First-principles data

[OFR2] Cu₂SnSe₂Te (space group Imm2) (remark: doubtful: it includes the strain energy of another functional's geometry): formation energy = -0.23 eV/atom
[WC] CuAgCdSiSe₂Te₂ (space group Ama2) (remark: doubtful: it includes the strain energy of another functional's geometry): formation energy = -0.20 eV/atom
[rev-vdW-DF2] HfTaSnTe₆ (space group P3m1): formation energy = -0.37 eV/atom
[DFT (r2SCAN)] Ba₂FeNbO₆ (space group Fm-3m): formation energy = -2.89 eV/atom
[hybrid DFT (HSE06)] Ca₂In (space group P-62m): formation energy = -0.40 eV/atom
[DFT (LDA)] NiPt₂Cu₅ (space group Pmmm) (remark: doubtful: it includes the strain energy of another functional's geometry): formation energy = -0.03 eV/atom
[DFT (PBEsol)] Ru₂Rh₃Ag₃ (space group Pmm2): formation energy = 0.42 eV/atom
[DFT (PBEsol)] CaS₂O₇ (space group P-1): formation energy = -1.92 eV/atom
[MACE-MPA-0 (machine-learned potential)] ZrSn₂ (space group P6₄22): formation energy = -0.40 eV/atom
[DFT (r2SCAN)] Ti₂Cr₆C₄AsP₃ (space group Cm) (remark: doubtful): formation energy = -0.44 eV/atom
[DFT (r2SCAN)] ZrMo₂SiC₄ (space group P3m1): formation energy = 0.02 eV/atom
[DFT (PBEsol)] MnNi₁₂Ag₃ (space group P4/mmm): formation energy = 0.15 eV/atom
[DFT (PBEsol)] PbBiSe2F (space group P4/nmm): formation energy = -0.97 eV/atom
[DFT (PBEsol)] BaNbS₃ (space group Pm-3m): formation energy = -1.54 eV/atom
[SCAN] PtAl3 (space group P63/mmc) (remark: doubtful: it includes the strain energy of another functional's geometry): formation energy = -0.71 eV/atom
[SevenNet-0 (machine-learned potential)] La₂Pd₄Sn₃Si (space group P-4m2): formation energy = -0.82 eV/atom
[DFT (PBEsol)] V₂CrRh₅ (space group Cm): formation energy = -0.29 eV/atom
[MACE-MPA-0 (machine-learned potential)] CaPtS3 (space group P63/mmc) (remark: doubtful: it relaxed to a cell whose proportions differ from the given one's by over 8%): formation energy = -0.76 eV/atom
[rev-vdW-DF2] PdP₂F₁₂ (space group P-1): formation energy = -2.24 eV/atom
[hybrid DFT (HSE06)] KB2SbO6 (space group R-3): formation energy = -2.14 eV/atom
[DFT (r2SCAN)] TiAlO₃ (space group R3m): formation energy = -2.85 eV/atom
[N12] BaMgAg₂Au₃ (space group C2): formation energy = -0.33 eV/atom
[hybrid DFT (HSE06)] SrNiRuGe₂ (space group I-4m2) (remark: doubtful: it includes the strain energy of another functional's geometry): formation energy = -0.56 eV/atom
[RPA@r2SCAN] RbBrF2 (space group R-3m) (remark: doubtful: it includes the strain energy of another functional's geometry): formation energy = -1.86 eV/atom
[MS-PBEl] Y2Mn2CSi2 (space group C2/m), spins ferromagnetic (remark: doubtful: it includes the strain energy of another functional's geometry): formation energy = -0.55 eV/atom
[AM05] Fe2ZrSn2 (space group I4/mmm) (remark: doubtful: it includes the strain energy of another functional's geometry): formation energy = 0.03 eV/atom
[DFT (LDA)] BaSrPb₂Te₄ (space group P2/m): formation energy = -1.03 eV/atom
[hybrid DFT (HSE06)] Ti6FeGa2 (space group P-62m): formation energy = -0.22 eV/atom
[DFT (PBEsol)] PbSnZnSe₃ (space group P2₁/m): formation energy = -0.47 eV/atom
[AM05] Hf₃TaNi₄ (space group P4/mmm) (remark: doubtful: it includes the strain energy of another functional's geometry): formation energy = -0.33 eV/atom
[DFT (PBEsol)] UCo₂Si₂ (space group P4/nmm): formation energy = -0.64 eV/atom
[DFT (r2SCAN)] LaPtAuCd₂ (space group P4/nmm): formation energy = -0.63 eV/atom